Calculated properties

* InAu₃Pd₂ in Fddd: DFT (r2SCAN) unit-cell parameter a 5.810 Å, b 8.146 Å, cell length c 17.22 Å
* Sr3In4O9 in R32: hybrid DFT (HSE06) unit-cell parameter a 5.788 Å, cell length c 24.27 Å, mass per unit volume 6.126 g/cc, average distance from each atom to its closest neighbor 2.212 Å, mean nearest-neighbour (NN) distance of strontium for a coordination number of 3 2.492 Å
* ordered Sn₀.₁₈₇₅Si₀.₈₁₂₅ in Pm, Bi on the Sn site (Bi_Sn) (site 2 of 3), 1 in 6: DFT (r2SCAN) unit-cell parameter a 6.984 Å, b 3.967 Å, cell length c 13.11 Å, avg. dopant–NN distance (4 neighbors) 2.695 Å, relative change in volume per atom 0.575 %
* ordered WSe₀.₅Te₁.₅ in P-6m2, Fe on the W site (Fe_W) (site 1 of 3), 1 in 12: r2SCAN+rVV10 unit-cell parameter a 3.503 Å, cell length c 27.80 Å, avg. dopant–NN distance (6 neighbors) 2.625 Å, relative change in volume per atom 1.166 %
* barium disilicide (BaSi₂) in R-3m, Ga on the Si site (Ga_Si) (site 2 of 2), 1 in 16: DFT (r2SCAN) unit-cell parameter a 4.045 Å, cell length c 33.89 Å, avg. dopant–NN distance (3 neighbors) 2.433 Å, relative change in volume per atom 0.778 %
* AuSrSbTe₃ in P2₁/m, Si on the Sb site (Si_Sb), 1 in 4: DFT-PBEsol unit-cell parameter a 8.813 Å, b 4.323 Å, cell length c 9.587 Å, avg. dopant–NN distance (6 neighbors) 2.898 Å, relative change in volume per atom -1.426 %
* ilmenite-type zinc metasilicate in R-3, In on the Zn site (In_Zn), 1 in 8: DFT (r2SCAN) unit-cell parameter a 4.773 Å, cell length c 14.16 Å, avg. dopant–NN distance (3 neighbors) 2.122 Å, relative change in volume per atom 3.874 %
* Mg2CdZn2S5 in I-4m2: DFT (r2SCAN) unit-cell parameter a 3.945 Å, cell length c 28.12 Å, mass per unit volume 3.430 g/cc, average distance from each atom to its closest neighbor 2.406 Å, closest atom–atom distance 2.357 Å